Computed values

When TiRhPd in P63/mmc is calculated with DFT (r2SCAN), the plasma frequency ω_p is 3.98 eV, the root-mean-square Fermi velocity is 3.20 ×10⁵ m/s, the product of electrical resistivity ρ and carrier mean free path λ is 10.7 ×10⁻¹⁶ Ω m², the minimum plasma frequency is 3.97 eV, the maximum plasma energy ħω_p is 3.98 eV and the ρλ product along the best axis is 8.71 ×10⁻¹⁶ Ω m².
When Sc2Hf3ZrN6 in C2/m is calculated with DFT (r2SCAN), the plasma frequency ω_p is 6.46 eV, the root-mean-square Fermi velocity is 8.52 ×10⁵ m/s, the product of electrical resistivity ρ and carrier mean free path λ is 10.6 ×10⁻¹⁶ Ω m², the minimum plasma frequency is 5.91 eV, the maximum plasma energy ħω_p is 7.06 eV and the ρλ product along the best axis is 9.19 ×10⁻¹⁶ Ω m².
We ran r2SCAN+rVV10 on La3YSb3 in C2 and found that its plasma frequency ω_p is 1.89 eV, its root-mean-square Fermi velocity is 1.96 ×10⁵ m/s, its product of electrical resistivity ρ and carrier mean free path λ is 28.6 ×10⁻¹⁶ Ω m², its minimum plasma frequency is 1.83 eV, its maximum plasma energy ħω_p is 1.96 eV and its ρλ product along the best axis is 27.4 ×10⁻¹⁶ Ω m².
We ran DFT (r2SCAN) on CaMgAgAu in F-43m and found that its plasma frequency ω_p is 6.72 eV, its root-mean-square Fermi velocity is 9.25 ×10⁵ m/s and its product of electrical resistivity ρ and carrier mean free path λ is 10.5 ×10⁻¹⁶ Ω m².